| Formula | Symmetry | Case | Functional | Remark | Result |
|---|---|---|---|---|---|
| LaRhBN | P4/nmm | - | r2SCAN+SOC | doubtful: it includes the strain energy of another functional's geometry | formation energy per atom -1.25 eV per atom |
| Cd4STe3 | P-4m2 | neutral S-on-Te antisite (site 1 of 2), 32-atom cell, from the pure elements | DFT-HSE06 | doubtful: it includes the strain energy of another functional's geometry | formation energy E_f -0.24 eV |
| ZrPdSn | Pnma | (010)-oriented surface, 4.5 Å film | vdW-DF3-opt2 | - | electron work function 4.63 eV |
| AgZnIn | P3m1 | - | DFT (LDA) | - | mean atomic volume 17.7 Å3/atom |
| In2AlAs3 | Imm2 | - | LAK | doubtful: it includes the strain energy of another functional's geometry | formation energy per atom -0.48 eV per atom |
| SrZn2F6 | C2/m | - | DFT-PBEsol | - | Debye temperature from elastic constants 317.1 K |
| NiPt2AgCu4 | Pmm2 | - | EAM (force field) | - | shear modulus (VRH average) 40.03 GPa; Hill-averaged Young's modulus 109.7 GPa; largest normal-mode wavenumber at the simulation cell's Brillouin-zone center 267.7 1/cm; alloy formation enthalpy from the Pmm2 parent compounds Ni3AgCu4 and Pt3AgCu4 3.829 meV per atom; Poisson's ratio (Voigt–Reuss–Hill average) 0.371; polycrystalline P-wave velocity 3.833 km/s |
| InGaAl2O6 | R-3 | neutral In vacancy, 40-atom cell | B1WC | - | calculated largest gap near EF 3.659 eV; calculated gap between the highest occupied and lowest unoccupied levels 0.000 eV; net spin magnetic moment per cell 3 μB; largest atomic spin magnetic moment 0.317 μB |
| Pt3Al | I4/mcm | - | N12 | - | average DOS within approximately ±0.4 eV of the Fermi level 0.534 states/eV per atom |
| AgBSe2 | - | neutral Se vacancy (4-fold site) in a sheet, 32-atom cell | DFT-r2SCAN | doubtful | IP 5.57 eV |
| TaMo3 | P4/mmm | neutral Mo vacancy (next to 4 Mo and 4 Ta), 32-atom cell, Ta-rich | r2SCAN+D3(BJ)-ATM+SOC | doubtful: it includes the strain energy of another functional's geometry | formation energy E_f 3.79 eV |
| Rb2Ag2ZrSe2Te2 | C2 | neutral Se interstitial, 36-atom cell, from the pure elements | r2SCAN+D3(BJ)-ATM | doubtful: it includes the strain energy of another functional's geometry | formation energy E_f 0.26 eV |
| TaSn2PtSe8 | P3m1 | S-on-Se substitution (site 5 of 8), 1 in 32 | mBEEF | - | average DOS within approximately ±0.4 eV of the Fermi level 0.187 states/eV per atom |
| WTiSi2 | Pmn21 | - | rev-vdW-DF2 | - | calculated bandgap energy 0.00 eV |
| HfZrTiPtAu2Al3 | Pm | - | PET-OMAD-S (machine-learned potential) | - | shear modulus (VRH average) 58.13 GPa; Hill-averaged Young's modulus 153.3 GPa; largest normal-mode wavenumber at the simulation cell's Brillouin-zone center 354.0 1/cm; alloy formation enthalpy from the Amm2 parent compounds HfZr2PtAu2Al3 and HfTi2PtAu2Al3 1.323 meV per atom; Poisson's ratio (Voigt–Reuss–Hill average) 0.319; polycrystalline P-wave velocity 4.550 km/s |
| Ta3B2 | P4/mbm | Cd-on-Ta substitution (6-fold site), 1 in 24 | r2SCAN-L | doubtful: it includes the strain energy of another functional's geometry | substitution energy 4.70 eV |